Calculated properties

According to HSE06, wolframite-type InVO4 in P2/c (+1.6% (001) biaxial strain) has a theoretical lowest direct bandgap of 3.018 eV. According to HSE06@PBE, MgPbSSe in P-6m2 (+0.8% (0001) biaxial strain) has a theoretical lowest direct bandgap of 1.394 eV. According to r2SCAN, M'-type LuTaO4 (+2% (100) biaxial strain) has a theoretical lowest direct bandgap of 4.877 eV. At the B1WC level, Ra4SrTe5 in R-3m shows a theoretical lowest direct bandgap of 2.962 eV. According to sX-LDA, Sb4SeSTe4 in Pm has a theoretical lowest direct bandgap of 0.308 eV. At the HSE06 level, PbCdF4 in P4/mmm (external pressure of 10 GPa) shows a theoretical lowest direct bandgap of 5.320 eV and a directionally averaged hole effective mass (harmonic mean) of 2.141 m_e. According to HSE06, BaSrY2O5 in P-1 has a theoretical lowest direct bandgap of 4.748 eV. According to PBEsol, CaSbAsO6 in P-31m (in the SrSbAsO6 lattice) has a theoretical lowest direct bandgap of 2.642 eV. At the HSE06 level, CO2 in P4_2/mnm (external pressure of 4 GPa) shows a theoretical lowest direct bandgap of 9.262 eV. According to HSE06, In2PdHg2Cl8 in C2/m has a theoretical lowest direct bandgap of 2.386 eV. At the SCAN+rVV10 level, LiVIrAl in F-43m (in the LiTaIrAl lattice) (remark: doubtful: the gap is so narrow that the bands may be crossed or inverted) shows a theoretical lowest direct bandgap of 0.744 eV. At the LDA level, C13H6Cl2N3O2 in P21/c (-3% biaxial strain in the (001) plane) shows a theoretical lowest direct bandgap of 0.833 eV.